formula & case & theory & remark & result \\
\hline
Ge(111), with one H on each top Ge atom & etch step (*Ge)GeHCl2 + HF(g) + H2O(g) → *GeH + GeHCl2F(g) + H2O(g) (HF breaking the last Ge-Ge back bond, with H2O as the proton's relay), 1.25 nm² cell & r2SCAN+rVV10 & this method missed its lab check on barriers; a lower path may exist & activation energy E$_{a}$ with respect to the adsorbed reactant state 2.05 eV; E(TS) − E(separated reactants) 1.16 eV; energy barrier for the back reaction from the adsorbed product complex 1.44 eV; maximum energy increase from any state to any later state along the reaction path, counting desorption 2.05 eV \\
a-SiOCN containing 11 at.% H (Si$_{40}$O$_{40}$N$_{18}$C$_{10}$H$_{14}$ cell) & reaction Si-O + HCl → Si-Cl + H-O of one molecule with one Si-O bond, for the bond with the lowest-energy transition state found & r2SCAN on r2SCAN+rVV10 geometries & barely checked against measurements; the glass is a bond-switching model; probably about 0.2 eV too low, to judge by coupled cluster on molecules & barrier height from the molecule's lowest-energy configuration adjacent to the bond 0.93 eV \\
SiO$_{2}$(101) (α-cristobalite, 4.9 single silanols/nm²) & reaction Ge-O-H* + TiCl4 → Ge-O-TiCl3* + HCl (next cycle's ligand exchange; following O-H* + GeCl4 → O-GeCl3* + HCl and then O-GeCl3* + H2O → O-GeCl2(OH)* + HCl and then O-GeCl2(OH)* + H2O → O-GeCl(OH)2* + HCl and then O-GeCl(OH)2* + H2O → O-Ge(OH)3* + HCl; the grafted Ge is bonded to one O of the surface), in-plane supercell area of 1.63 nm² & RPBE//r2SCAN+rVV10 & r2SCAN+rVV10 missed its lab check on barriers & reaction barrier with respect to the adsorbed initial state 0.57 eV; ΔE‡ relative to separated reactants 0.92 eV; back-reaction barrier from the surface-bound products 0.81 eV; overall barrier height including desorption, max(E$_{j}$ − E$_{i}$) over all states i and later states j 0.92 eV \\
adsorbate-free InN(11$\bar{2}$0) & reaction N2H4(g) → N2H3* + H* (dissociative adsorption; N2H3 goes to the In atom and H to the N atom) at two bonded surface atoms (bare In and bare N), A = 1.40 nm² per surface cell & RPBE//r2SCAN+rVV10 & r2SCAN+rVV10 missed its lab check on barriers; a higher saddle may lie on the way & energy barrier measured from the adsorbed state 0.86 eV; apparent activation energy (TS relative to the separated reactants) -0.20 eV; reverse barrier height with respect to an intermediate 0.57 eV \\